Calculated properties

Q: What does r2SCAN meta-GGA give for TaCo4Al3 (#139)?
A: The density of states within about 0.2 eV of the Fermi level is 0.271 states/eV per atom, the spin polarisation near the Fermi level is 45.52 % and the largest spin moment on one atom is 0.761 μB.

Task: estimate the HSE06 hybrid DFT result for hafnium at the yttrium position in MgYSc4 (#123) (substitution level 1/4).
Answer: density of states within about 0.4 eV of the Fermi level 1.127 states/eV per atom

Q: What does HSEsol give for the (110) surface plane of ZnGa4Al5 (#10) (8.1-Å-thick slab)?
A: The work function is 4.4 eV.

Task: estimate the vdW-DF2 result for O substituting for N (next to 3 Nb and 3 Ti) in Ti2Nb2CN3 (C2/m) (16.7% O).
Answer: density of states within about 0.4 eV of the Fermi level 0.375 states/eV per atom

Task: estimate the GFN1-xTB (tight binding) result for lead at the copper position in Ag3CuCl4 (#121) (substitution level 1/4).
Answer: calculated widest gap near the Fermi level 1.602 eV and calculated gap between filled and empty levels 0.000 eV

Task: estimate the r2SCAN meta-GGA result for silver at the zinc position in Pt2ZnGa2 (#164) (substitution level 1/6).
Answer: lattice constant a 4.258 Å, lattice constant c 5.201 Å, mean distance from the doped site to its 6 nearest neighbours 2.729 Å and change in volume per atom 1.080 %

Q: What does PET-OMat-S (machine-learned potential) give for the (110) surface plane of TaRhCoZn (#216) (6.4-Å-thick slab)?
A: The surface energy is 1.9 J/m2.

Q: What does r2SCAN meta-GGA give for antimony at the silicon position (8-fold site) in Sc2Pt4AlSi3 (#115) (substitution level 1/12)?
A: The density of states within about 0.4 eV of the Fermi level is 0.484 states/eV per atom.